Computed values

Task: estimate the rev-vdW-DF2 result for solid Sc(C5HMe4)2(allyl) (C5HMe4 has SMILES Cc1c(C)c(C)[cH-]c1C) (molecular solid, P21/c, 4 f.u. per primitive cell).
Answer: mean distance between bonded scandium and carbon atoms 2.498 Å, closest approach of carbon and hydrogen atoms in different molecules 2.73 Å, shortest intermolecular H···H distance 2.21 Å and shortest intermolecular C···C distance 3.54 Å